Formula, Case, Theory, Remark, (+1/-1) charge transition level above the a-Si₃N₄ VBM [eV], "Separation between the amorphous Si₃N₄ conduction-band edge and the +1/-1 trap level, E_C − E_t [eV]", (+1/-1) charge transition level above the a-SiO₂ VBM [eV], "Separation between the amorphous SiO₂ conduction-band edge and the +1/-1 trap level, E_C − E_t [eV]"
N vacancy near the interface of SiO2 on Si3N4 (model 2), "at a depth of 4.9 Å in amorphous Si₃N₄ from interface 2, 3-fold coordinated by Si", HSE06 hybrid DFT, one site in one model; this method missed its lab check, 2.38, 2.06, 4.99, 2.48